* Gd₂BiO₂ (001) contact to GdScO₃ (001): r2SCAN+rVV10 with HSE06 band edges (remark: this method failed a lab check: a barrier's change between two metals on one substrate; 4f levels left out) n-type barrier height 2.05 eV, p-type barrier height 4.24 eV
* Ca₂CuAl₄Ge₂ in I4/mmm, #139: r²SCAN bulk modulus B 69 GPa
* YNbO₄ (010)/SrO (100) interface: r2SCAN+rVV10 work of separation 1.09 J m⁻², shortest interfacial contact distance 2.33 Å, interface dipole Δ 2.50 eV
* Cs₂GeF₆ (110)/Te (10-10) interface: r2SCAN+rVV10 work of separation 0.198 J m⁻², shortest interfacial contact distance 3.16 Å, interface dipole Δ -0.143 eV
* HgCdTe₂ (100) [zincblende (110)]/ThO₂ (110) interface: r2SCAN+rVV10 work of separation 0.421 J m⁻², shortest interfacial contact distance 2.15 Å, interface dipole Δ 1.25 eV
* GaSb/Al0.625Ga0.375Sb on GaSb(001): HSE06 + spin-orbit coupling electron barrier from GaSb into Al₀.₆₂₅Ga₀.₃₇₅Sb 0.436 eV, hole barrier from GaSb into Al₀.₆₂₅Ga₀.₃₇₅Sb 0.277 eV, calculated energy gap of GaSb 0.589 eV, calculated energy gap of Al₀.₆₂₅Ga₀.₃₇₅Sb 1.30 eV
* AgBr (110)/Te₃SeO₈ (001) interface: r2SCAN+rVV10 work of separation 0.290 J m⁻², shortest interfacial contact distance 2.23 Å, interface dipole Δ 1.07 eV
* Pm-3n W(100) on Fm-3m ScN(100): r2SCAN+rVV10 shortest interfacial contact distance 2.07 Å, interface dipole Δ 1.89 eV
* cubic GaN (110)/cubic GeTe (100) heterostructure: r2SCAN+rVV10 with HSE06 band edges hole barrier from GaN into GeTe -2.37 eV, electron barrier from GeTe into GaN 0.351 eV
* hexagonal MoTe₂ (0001)/BP (110) heterostructure: r2SCAN+rVV10 with HSE06 band edges hole barrier from MoTe₂ into BP 0.555 eV, electron barrier from BP into MoTe₂ -0.186 eV
* I4/mcm Ir3Si(101) on R-3c IrF3(01-12): r2SCAN+rVV10 with HSE06 band edges (remark: this method failed a lab check: a barrier's change between two metals on one substrate) n-type barrier height 2.45 eV, p-type barrier height 0.785 eV
* cubic CuI (100)/InP (100) interface, lattice match 2: r2SCAN+rVV10 shortest interfacial contact distance 2.19 Å, interface dipole Δ 0.136 eV